DFT results

crystal; system; theory; remark; log10 of the site-normalised net rate (s⁻¹) at 150 °C, parallel reactions not considered; log10 of the site-normalised net rate (s⁻¹) at 250 °C, parallel reactions not considered; log10 of the site-normalised net rate (s⁻¹) at 350 °C, parallel reactions not considered; log10 of the site-normalised net rate (s⁻¹) at 450 °C, parallel reactions not considered
a-HfO₂ with a surface OH coverage of 6.7 per nm²; reaction Si2H6 → SiH2(SiH3)* + H*, 1.19 nm² surface unit cell, gas-phase pressure of 10 Pa; transition-state theory on r2SCAN+rVV10; "this method missed its lab check on sticking probabilities; a lower path may exist; one patch of a glass that a learned potential made; other bonds change too; the product can fall back, so it assumes a further step that takes 1 s; the saddle may be that of another motion; with estimated vibrations"; -12.5; -12.7; -12.8; -12.9